First-principles data

Formula  Symmetry  Case  Method  Remark  Result  experiment
InBP₂  P4̄m2  -  PBE  -  E_form 0.06 eV/atom  -
LaYAlGaO₆  R3  +3% biaxial strain in the (0001) plane  PBE  -  electron band mass 0.53 m0  -
LiAu₂  P3̄m1  -  PET-OMat-S (machine-learned potential)  -  bulk elastic modulus 89 GPa  -
nickel stannate (NiSnO₃)  R3̄  -  rigid-ion Morse (force field)  -  volume 11.3 Å³/atom  -
ZrTiSnSe6  -  sheet, +1.2% biaxial strain in its plane  PBE  -  IP 5.80 eV  -
CuAlPBr  -  sheet, -1% biaxial strain in its plane  PBE  doubtful  vacuum work function 4.39 eV  -
Fe4TeSeO12  Cmmm  -  RPBE  -  density of states N(E) averaged over approximately EF ± 0.4 eV 0.438 states/eV per atom; spin polarisation of the electronic states near the Fermi level -47.05 %; largest local magnetic moment (spin contribution) 1.136 Bohr magnetons  -
Heusler TiCo2Mn  Fm-3m  +2.4% shear strain between [110] and [001]  PBE  -  calculated energy gap 0.00 eV  -
Hf₂NbN₃  I4/mmm  -  WC  -  density of states N(E) averaged over approximately EF ± 0.2 eV 0.320 states/eV per atom  -
V₃SnS₈  -  two-dimensional crystal  r2SCAN  doubtful: it includes the strain energy of another functional's geometry  E_form -0.78 eV/atom  -
RuCuAl₂  P4/mmm  -3% biaxial strain in the (100) plane  PET-OMat-S (machine-learned potential)  -  volume 13.0 Å³/atom  -
ordered Hf₀.₅Zr₀.₅GeO₄  I4̄  +2% biaxial strain in the (001) plane  PBE  doubtful  reciprocal of the direction-averaged inverse hole effective mass 0.934 m0; strain energy 10.70 meV/atom  -
Zr₃Co₂Ni₂Si₅  Pmm2  -  r2SCAN  -  calculated energy gap 0.00 eV  -
ScGe₂SbTe₅  P3m1  -  rev-vdW-DF2  -  unit cell dimension a 4.214 angstrom; c lattice constant 17.07 angstrom; crystal density 6.011 g/cc; average distance from each atom to its closest neighbor 2.931 angstrom  -
AgGaSeTe  Cc  +1.2% biaxial strain in the (001) plane  PBEsol  doubtful: the gap is so narrow that the bands may be inverted  electron band mass 0.04 m0  -
Y2Ag5Al  R-3m  -  PET-OMat-S (machine-learned potential)  without LO-TO splitting  highest phonon wavenumber at q = 0 (without LO–TO splitting) 176 1/cm  -
ordered Ge₀.₂₅Si₀.₇₅O₂  C2  -1.6% biaxial strain in the (100) plane  PBEsol+D3  -  calculated energy gap 4.84 eV  -
Pt2SnSi  Pmc21  -  PET-MAD-S 1.6 (machine-learned potential)  -  volume 17.8 Å³/atom  -
SnZnS2  Pm  -4.5% biaxial strain in the (010) plane  LDA  -  strain energy 18.47 meV/atom; mean in-plane normal stress in the tension-positive convention -3.021 GPa  -
MoW3Te8  -  sheet  LAK  -  IP 4.76 eV  -
Sr₂MgReS₆  I4/m  -  MACE-MPA-0 (machine-learned potential)  doubtful: it relaxed to a cell whose proportions differ from the given one's by over 8%  E_form -1.06 eV/atom  -
strontium subnitride (Sr₂N)  R3̄m  -  PBE  -  density of states N(E) averaged over approximately EF ± 0.2 eV 0.326 states/eV per atom; Fermi velocity averaged over the Fermi surface 4.593 10⁵ m/s  -
ordered CoGe₀.₂₅Si₀.₇₅  R3  +3.6% shear strain between [0001] and [11-20]  PBEsol  -  strain energy 5.012 meV/atom; shear stress component 4.074 GPa  -
Ca₃SbPO₈  R3m  on the lattice of Ca3AsPO8  PBE  -  calculated smallest direct gap 3.551 eV  -
antiperovskite Ti₃TlC  -  -  MACE-MPA-0 (machine-learned potential)  without LO-TO splitting  highest phonon wavenumber at q = 0 (without LO–TO splitting) 403 1/cm  -
boron nitride (BN)  Fmm2  -2.4% biaxial strain in the (010) plane  HSE06@PBE  -  calculated energy gap 4.75 eV  unstrained BN (h-BN, P63/mmc): band gap = 5.97 eV (approximate)
BiCuSO  P4/nmm  -  LDA  -  reciprocal of the direction-averaged inverse hole effective mass 0.616 m0  -
CdPbS₂  P4/mmm  at 2 GPa  LDA  -  volume 21.6 Å³/atom  -
ordered HgSe₀.₅Te₀.₅  P3m1  +1.2% uniaxial strain along [11-20]  PET-OMAD-S (machine-learned potential)  -  strain energy 0.469 meV/atom; uniaxial stress σ (positive in tension) 0.386 GPa  -
NbZrCN  P4/mmm  at 12 GPa  PET-OMat-S (machine-learned potential)  -  volume 11.3 Å³/atom  -
titanium orthosilicate (TiSiO₄)  C2  +1% biaxial strain in the (001) plane  rigid-ion Morse (force field)  -  volume 20.3 Å³/atom  -
WMoO6  P4mm  -  r2SCAN  -  volume 14.1 Å³/atom  -